According to GGA-PBEsol, a neutral Ga vacancy in spinel CdGa2O4 (Fd-3m) (28-atom cell) has a mean outward shift of the defect site's first shell of neighbours of 0.244 Å and a largest shift of a host atom of 0.282 Å.
According to r²SCAN+rVV10, a neutral Se vacancy defect (site 1 of 4) in monoclinic tantalum molybdenum selenide TaMoSe$_{4}$ (Cm) (36-atom supercell) has a mean outward shift of the defect site's first shell of neighbours of 0.199 Å and a largest shift of a host atom of 0.434 Å.